Calculated properties

PdAs2 (Pnnm)
functional: r2SCAN
imaginary dielectric function ε2 (interband only) at 3 eV: 21
imaginary dielectric function ε2 (interband only) at 5 eV: 7.1

IrZn8Ga2 (C2/m)
functional: r2SCAN
imaginary dielectric function ε2 (interband only) at 3 eV: 22
imaginary dielectric function ε2 (interband only) at 5 eV: 6.2

BaCaRhIn2 (P4/mmm)
functional: r2SCAN
imaginary dielectric function ε2 (interband only) at 3 eV: 9.1
imaginary dielectric function ε2 (interband only) at 5 eV: 5.5

CaAuSn2 (Cmcm)
functional: r2SCAN
imaginary dielectric function ε2 (interband only) at 0.5 eV: 37
imaginary dielectric function ε2 (interband only) at 0.75 eV: 40
imaginary dielectric function ε2 (interband only) at 1 eV: 34
imaginary dielectric function ε2 (interband only) at 1.25 eV: 24
imaginary dielectric function ε2 (interband only) at 1.5 eV: 22
imaginary dielectric function ε2 (interband only) at 2 eV: 20

Zn2Ga7Al2 (C2/m)
functional: r2SCAN
imaginary dielectric function ε2 (interband only) at 3 eV: 8.6
imaginary dielectric function ε2 (interband only) at 5 eV: 1.8

La3Mg4Al2 (C2/m)
functional: r2SCAN
imaginary dielectric function ε2 (interband only) at 0.5 eV: 77
imaginary dielectric function ε2 (interband only) at 0.75 eV: 41
imaginary dielectric function ε2 (interband only) at 1 eV: 34
imaginary dielectric function ε2 (interband only) at 1.25 eV: 25
imaginary dielectric function ε2 (interband only) at 1.5 eV: 23
imaginary dielectric function ε2 (interband only) at 2 eV: 22

Hf3Co2Ir (P4/mmm)
functional: r2SCAN
imaginary dielectric function ε2 (interband only) at 0.5 eV: 50
imaginary dielectric function ε2 (interband only) at 0.75 eV: 26
imaginary dielectric function ε2 (interband only) at 1 eV: 19
imaginary dielectric function ε2 (interband only) at 1.25 eV: 18
imaginary dielectric function ε2 (interband only) at 1.5 eV: 13
imaginary dielectric function ε2 (interband only) at 2 eV: 14

MgRh6Ga5 (Immm, #71)
functional: r2SCAN
imaginary dielectric function ε2 (interband only) at 3 eV: 13
imaginary dielectric function ε2 (interband only) at 5 eV: 5.1

Pd5BiAs (P4/mmm, #123)
functional: r2SCAN
imaginary dielectric function ε2 (interband only) at 3 eV: 13
imaginary dielectric function ε2 (interband only) at 5 eV: 6.3

BaCa2Au2 (I4/mmm, #139)
functional: r2SCAN
imaginary dielectric function ε2 (interband only) at 0.5 eV: 42
imaginary dielectric function ε2 (interband only) at 0.75 eV: 42
imaginary dielectric function ε2 (interband only) at 1 eV: 38
imaginary dielectric function ε2 (interband only) at 1.25 eV: 31
imaginary dielectric function ε2 (interband only) at 1.5 eV: 21
imaginary dielectric function ε2 (interband only) at 2 eV: 7.5

Y4HfZn5 (P4/mmm)
functional: r2SCAN
imaginary dielectric function ε2 (interband only) at 0.5 eV: 35
imaginary dielectric function ε2 (interband only) at 0.75 eV: 15
imaginary dielectric function ε2 (interband only) at 1 eV: 15
imaginary dielectric function ε2 (interband only) at 1.25 eV: 19
imaginary dielectric function ε2 (interband only) at 1.5 eV: 22
imaginary dielectric function ε2 (interband only) at 2 eV: 18

ZrNbAs (I4/mmm, #139)
functional: r2SCAN
imaginary dielectric function ε2 (interband only) at 0.5 eV: 45
imaginary dielectric function ε2 (interband only) at 0.75 eV: 37
imaginary dielectric function ε2 (interband only) at 1 eV: 37
imaginary dielectric function ε2 (interband only) at 1.25 eV: 28
imaginary dielectric function ε2 (interband only) at 1.5 eV: 27
imaginary dielectric function ε2 (interband only) at 2 eV: 22